{"compound": "ReTeS", "space_group": "F-43m", "method": "r2SCAN+rVV10", "bulk modulus [GPa]": 86}
{"compound": "hydrophilite (CaCl2)", "method": "r2SCAN", "bulk modulus [GPa]": 24}
{"compound": "MnPt2", "space_group": "I4_1/amd", "method": "r2SCAN", "bulk modulus [GPa]": 206}
{"compound": "Pt2ZnGa", "space_group": "I4/mmm", "method": "r2SCAN", "bulk modulus [GPa]": 194}
{"compound": "LuCuO3", "space_group": "Pnma", "method": "r2SCAN+U", "bulk modulus [GPa]": 152}
{"compound": "KPb4B3N6", "space_group": "Im-3m", "method": "r2SCAN", "bulk modulus [GPa]": 79}
{"compound": "Rb2CaSc2Te5", "space_group": "R3m", "method": "r2SCAN", "bulk modulus [GPa]": 32}
{"compound": "KBaAs", "space_group": "F-43m", "method": "r2SCAN", "bulk modulus [GPa]": 24}
{"compound": "Ga2TeSe2", "space_group": "I41md", "method": "r2SCAN+rVV10", "bulk modulus [GPa]": 28}
{"compound": "TiVSi4", "space_group": "Amm2", "method": "r2SCAN", "bulk modulus [GPa]": 145}
{"compound": "In2Cr2O7", "space_group": "C2/m", "method": "r2SCAN+U", "bulk modulus [GPa]": 150}
{"compound": "Mn3O2Se", "space_group": "C2/c", "method": "r2SCAN", "bulk modulus [GPa]": 64}
{"compound": "CoNiPd6Si4", "space_group": "P-62m", "method": "r2SCAN", "bulk modulus [GPa]": 182}
{"compound": "Ba4Au2BiSb", "space_group": "P4/mmm", "method": "r2SCAN+rVV10", "bulk modulus [GPa]": 36}
{"compound": "Sr2Cu2Tc2O7", "space_group": "P1", "method": "r2SCAN+U", "bulk modulus [GPa]": 166}
{"compound": "In3MoO6", "space_group": "Ia-3", "method": "r2SCAN", "bulk modulus [GPa]": 179}